Calculated properties

MACE-MPA-0 (machine-learned potential) gives Cd2Hg5Te7 (R3m, rhombohedral) a VRH shear modulus G of 13.67 GPa, an E_VRH of 36.41 GPa, a C11 of 59.37 GPa, a C12 of 27.31 GPa, a C13 of 22.48 GPa and a C33 of 61.93 GPa.